We ran rev-vdW-DF2 on brownmillerite-type Co$_{2}$O$_{5}$Sr$_{2}$ [No. 46] and found that its ΔH$_{f}$ is -2.0 eV atom⁻¹.